## Ir2ZnAl (P4/mmm, no. 123)
DFT (PBEsol) results
calculated band gap: 0.00 eV

## HgIn2S4 (mercury indium sulfide) (Fd-3m, no. 227)
hybrid DFT (HSE06) results
calculated band gap: 1.50 eV
experiment: band gap = 2.0 eV (spinel)